Q: What does ωB97M-V//ωB97X-D3(BJ) give for the loss of PF3 from Ir(PF3)3 to give Ir(PF3)2 in the gas phase (remark: not checked against measurements)?
A: The bond dissociation energy at 0 K is 1.87 eV.